Computed values

Compound, Symmetry, System, Functional, Remark, Specific surface energy [J/m2]
Cu2GeSSe2, Imm2, "(010) surface, 11.5 Å film", BLYP, doubtful: it includes the strain energy of another functional's geometry, 0.12
CoPt2, No. 141, "(001) surface plane, film 22.9 angstroms in thickness", DFT-r2SCAN, -, 2.29
La2NiAgZn, No. 11, "(001) surface plane, film 6.9 angstroms in thickness", DFT-HSE06, doubtful: it includes the strain energy of another functional's geometry, 0.72
Hf2Rh2Au, No. 127, "(100) surface plane, film 11.0 angstroms in thickness", r2SCAN+SOC, doubtful: it includes the strain energy of another functional's geometry, 1.83
Rb2CrCl4, I4/mmm, "(100) surface, 5.0 Å film", DFT-HSE06, doubtful: it includes the strain energy of another functional's geometry, 0.11
KNa2P, No. 225, "(110) surface plane, film 12.7 angstroms in thickness", PET-OMat-S (machine-learned potential), -, 0.34
MgPtPdAl, No. 216, "(110) surface plane, film 8.7 angstroms in thickness", DFT-r2SCAN, -, 1.23
Sc5BiSe4, No. 71, "(100) surface plane, film 7.8 angstroms in thickness", DFT-r2SCAN, -, 0.85
Nb2CoSi2, No. 12, "(010) surface plane, film 7.3 angstroms in thickness", DFT-PBEsol, -, 2.98
AgSnCrSe3, No. 63, "(010) surface plane, film 14.4 angstroms in thickness", DFT-PBEsol, -, 0.28
TiIrZn2, No. 216, "(110) surface plane, film 12.9 angstroms in thickness", r2SCAN+SOC, "doubtful: the cells may differ in a second way, such as a distortion that only some of them made, so their differences needn't come from the stated change", 1.67
Sc3RuPt2, No. 164, "(10-10) surface plane, film 11.8 angstroms in thickness", GAM, doubtful: it includes the strain energy of another functional's geometry, 1.66
ThCr2Si2-type BaRu2As2, I4/mmm, "(101) surface, 7.8 Å film", PET-OMat-S (machine-learned potential), -, 1.11
Zr2VC, No. 194, "(11-20) surface plane, film 8.0 angstroms in thickness", DFT-PBEsol, "doubtful: the cell, or its vacuum, may be too small for this result", 1.65
RhCu5Al6, No. 65, "(010) surface plane, film 12.6 angstroms in thickness", DFT-HSE06, doubtful: it includes the strain energy of another functional's geometry, 1.11
Zr6PdIn, No. 139, "(100) surface plane, film 11.0 angstroms in thickness", DFT-r2SCAN, -, 1.60
SrZn2In, No. 160, "(11-20) surface plane, film 4.4 angstroms in thickness", PET-OMat-S (machine-learned potential), -, 0.58
ZrTiN, No. 59, "(010) surface plane, film 10.3 angstroms in thickness", PET-OMAD-S (machine-learned potential), -, 1.70
NiGe4, No. 125, "(101) surface plane, film 7.6 angstroms in thickness", SevenNet-0 (machine-learned potential), -, 0.34
BaCu2Sb2, P4/nmm, "(100) surface, 4.6 Å film", r2SCAN+SOC, doubtful: it includes the strain energy of another functional's geometry, 0.58
Rh4Co, No. 166, "(11-20) surface plane, film 7.9 angstroms in thickness", DFT-PBEsol, -, 2.78
BaNb2O6, No. 55, "(100) surface plane, film 6.1 angstroms in thickness", DFT-HSE06, -, 0.74
LiPoO2Br, P21/m, "(010) surface, 4.1 Å film", PET-MAD-S 1.6 (machine-learned potential), -, 0.38
IrAu2Zn5, No. 139, "(100) surface plane, film 10.0 angstroms in thickness", SOGGA, doubtful: it includes the strain energy of another functional's geometry, 1.48